compound, case, theory, remark, shortest bond from adsorbate Co to surface Si [Å], shortest bond from adsorbate Co to surface Co [Å], shortest bond from adsorbate N to surface Co [Å], longest C-C bond length within the adsorbate [Å], longest Co-N bond length within the adsorbate [Å], longest C-N bond length within the adsorbate [Å]
Co(iPr-amd)2 adsorbed on Co/Si-terminated CoSi(100) precovered with 0.6 iPr-amd per nm², "1.56 nm² cell, iPr-amd: N,N'-diisopropylacetamidinate", rev-vdW-DF2, an adsorbed state may be short-lived, 2.27, 2.64, 1.99, 1.54, 2.06, 1.51